Simulation summary

We ran SOGGA on a (100) film of Zn5Au2Co (slab thickness of about 8 Å, indexed in the ordered cell, Au atoms nearest the surface replaced with Ag) and found that its magnetic moment per atom is 0.04 μ_B/atom.